{"compound": "NiFe2Ti3(PO4)6", "space_group": "P1", "method": "r2SCAN+U", "electron effective mass mn* (density of states) [m0]": 9.2, "NC (300 K) [cm^-3]": 7e+20, "energy of the next same-spin conduction band above the lowest conduction band [eV]": 0.09, "spin splitting between the conduction band edges [eV]": 0.02, "density-of-states mass md* for holes [m0]": 17, "effective DOS Nv (T = 300 K) [cm^-3]": 1.7e+21}
{"compound": "CuMg2O3", "space_group": "Immm", "method": "r2SCAN+U", "EFG tensor eigenvalue Vzz for Cu [×10²¹ V/m²]": 27.0, "asymmetry parameter of the electric field gradient at Cu": 0.07, "magnitude of the Cu quadrupole coupling constant [MHz]": 144, "highest zero-field quadrupole resonance frequency of the Cu nuclei [MHz]": 71.9, "EFG tensor eigenvalue Vzz for Mg [×10²¹ V/m²]": -1.47, "asymmetry parameter of the electric field gradient at Mg": 0.15}
{"compound": "Si3PH9", "space_group": "P2_1/c", "method": "r2SCAN+rVV10", "elastic modulus c46 [GPa]": -0.9}
{"compound": "Li4Y3BiSe8", "space_group": "R-3m", "method": "r²SCAN", "electron effective mass m* [m0]": 0.62}
{"compound": "Ca2Pd2Pt4P", "space_group": "I4/mmm", "method": "r²SCAN", "unscreened free-electron (Drude) plasma energy [eV]": 3.11, "lowest principal unscreened plasma frequency [eV]": 2.99, "first (lowest) plasmon energy [eV]": 11.29, "opaque-surface solar absorptance α_sol [%]": 43, "T_vis of a 10 nm film [%]": 27, "width of the hyperbolic frequency range [eV]": 0.00}
{"compound": "Cm2Sb", "space_group": "I4/mmm", "method": "r2SCAN+rVV10", "interband imaginary permittivity ε″ at 0.5 eV": 26, "interband imaginary permittivity ε″ at 0.75 eV": 26, "interband imaginary permittivity ε″ at 1 eV": 20, "interband imaginary permittivity ε″ at 1.25 eV": 14, "interband imaginary permittivity ε″ at 1.5 eV": 14, "interband imaginary permittivity ε″ at 2 eV": 13}
{"compound": "Tl2AgF8", "space_group": "C2/m", "method": "r²SCAN", "F 2p PDOS per atom integrated over occupied states": 5.6, "F 2p-band center vs. VBM (occupied states) [eV]": -2.89}
{"compound": "Na2NpSnO6", "space_group": "P21/c", "method": "r²SCAN", "enthalpy of formation [eV atom⁻¹]": -2.41}
{"compound": "NiRh2S2", "space_group": "Ibam", "method": "r²SCAN", "Ni 3d PDOS per atom integrated over occupied states": 8.8, "normalized first moment of the occupied Ni 3d projected density of states about EF [eV]": -2.33, "Rh 4d PDOS per atom integrated over occupied states": 8.2, "normalized first moment of the occupied Rh 4d projected density of states about EF [eV]": -2.72, "S 3p PDOS per atom integrated over occupied states": 4.3, "normalized first moment of the occupied S 3p projected density of states about EF [eV]": -5.91}
{"compound": "LiCa3FeO6", "space_group": "R-3c", "method": "r2SCAN+U", "enthalpy of formation [eV atom⁻¹]": -2.55}
{"compound": "BaTb2PdO5", "space_group": "P4/mbm", "method": "r²SCAN", "ΔE(VB1–VB2) [eV]": 0.00}
{"compound": "Ta2PtAl3", "space_group": "R-3m", "method": "r²SCAN", "N(EF) including spin-orbit coupling [per eV per atom]": 0.42, "atomization energy per atom with SOC [eV atom⁻¹]": 5.83}
{"compound": "LaAgGa", "space_group": "Pmma", "method": "r²SCAN", "R at λ = 450 nm [%]": 48, "R at λ = 550 nm [%]": 51, "R at λ = 633 nm [%]": 48, "R at λ = 650 nm [%]": 49}
{"compound": "Sr2Au4Al3Ge", "space_group": "P-4m2", "method": "r²SCAN", "CIELAB lightness": 87, "CIELAB red-green coordinate a*": -1, "CIE b*": 6, "CIELAB chroma": 6}
{"compound": "KPbCoCl5", "space_group": "C2/c", "method": "HSE06", "theoretical smallest direct band-gap energy Eg,dir [eV]": 4.03, "theoretical band gap in the presence of spin-orbit coupling [eV]": 3.89}
{"compound": "RhPt3Sb8", "space_group": "R-3", "method": "r²SCAN", "R at λ = 450 nm [%]": 58, "R at λ = 550 nm [%]": 57, "R at λ = 633 nm [%]": 55, "R at λ = 650 nm [%]": 55}